SCAN gives t-hafnia (biaxially strained by -1.5% in the (001) plane) an energy relative to the unstrained structure of 10.85 meV per atom and a ⟨σ_∥⟩ (tension positive) of -10.09 GPa.

PET-OMat-S+D3(BJ) (machine-learned potential) predicts that rhombohedral Al3NO3 [R-3m, rhombohedral] (+1% strain applied along the [0001] axis) has an energy relative to the unstrained structure of 1.260 meV per atom and a longitudinal stress in uniaxial tension (+) or compression (−) of 4.378 GPa.

GGA-PBE predicts that tetragonal ordered AlP0.2As0.8 [I-4, tetragonal] (biaxially strained by -1.5% in the (001) plane) has an energy relative to the unstrained structure of 3.748 meV per atom and a ⟨σ_∥⟩ (tension positive) of -1.768 GPa.

GGA-PBEsol predicts that Ba3In2O6 [I4/mmm] (+1.2% uniaxial strain along [001]) has an energy relative to the unstrained structure of 0.852 meV per atom and a longitudinal stress in uniaxial tension (+) or compression (−) of 1.482 GPa.

GFN1-xTB (tight binding) predicts that monoclinic Ga5InN6 [Cm, monoclinic] (biaxially strained by +1% in the (001) plane) has an energy relative to the unstrained structure of 1.357 meV per atom and a ⟨σ_∥⟩ (tension positive) of 1.571 GPa.

AM05 predicts that rhombohedral IGZO [R3m, rhombohedral] (uniaxially strained by +2% along [11-20], zero transverse strain) has an energy relative to the unstrained structure of 3.506 meV per atom and a longitudinal stress in uniaxial tension (+) or compression (−) of 4.531 GPa.

PET-OMat-S (machine-learned potential) gives hexagonal NiMnP [P-62m, hexagonal] (biaxially strained by +1.6% in the (0001) plane) an energy relative to the unstrained structure of 4.178 meV per atom and a ⟨σ_∥⟩ (tension positive) of 3.685 GPa.

MACE-MPA-0 (machine-learned potential) predicts that orthorhombic ZnMgGeO4 [I212121, orthorhombic] (+1.2% strain applied along the [010] axis) has an energy relative to the unstrained structure of 0.277 meV per atom and a longitudinal stress in uniaxial tension (+) or compression (−) of 0.626 GPa.

PET-MAD-S 1.6 (machine-learned potential) gives an ultrathin sheet of bismuth(III) sulfide (uniaxial ε = +3% along the shortest lattice translation) an energy relative to the unstrained structure of 4.492 meV per atom and a σ_2D (uniaxial, tensile positive) of 1.710 N/m.

LDA predicts that monoclinic PbCu2O2 [C2/c, monoclinic] (+2.25% [100]/[010] shear strain) has an energy relative to the unstrained structure of 0.341 meV per atom and a shear stress σ_s of 0.352 GPa.

GGA-PBEsol predicts that rhombohedral yttrium orthoaluminate [R-3c, rhombohedral] (-1.2% strain applied along the [0001] axis) has an energy relative to the unstrained structure of 1.676 meV per atom and a longitudinal stress in uniaxial tension (+) or compression (−) of -4.162 GPa.

PET-OMAD-S+D3(BJ) (machine-learned potential) gives monoclinic ordered W0.5Mo0.5S2 [Cm, monoclinic] (-3.6% (100) biaxial strain, out-of-plane dimension fixed) an energy relative to the unstrained structure of 47.53 meV per atom and a ⟨σ_∥⟩ (tension positive) of -13.94 GPa.

GFN1-xTB (tight binding) predicts that an ultrathin sheet of tungsten diselenide (in-plane ε_xx = ε_yy = -1%) has an energy relative to the unstrained structure of 2.445 meV per atom and a mean in-plane 2D stress (positive = tensile) of -1.282 N/m.

SCAN predicts that CdHgSSe [R3m] (-2% biaxial strain in the (0001) plane) has an energy relative to the unstrained structure of 6.379 meV per atom and a ⟨σ_∥⟩ (tension positive) of -1.983 GPa.

r²SCAN predicts that orthorhombic Zn3Ag3Ge2 [Pmm2, orthorhombic] (biaxially strained by +1.6% in the (001) plane) (remark: doubtful) has an energy relative to the unstrained structure of 2.019 meV per atom.

SevenNet-l3i5 (machine-learned potential) predicts that a sheet of In2GaSe4 (-1.5% biaxial strain in its plane) has an energy relative to the unstrained structure of 2.363 meV per atom and a mean in-plane 2D stress (positive = tensile) of -1.226 N/m.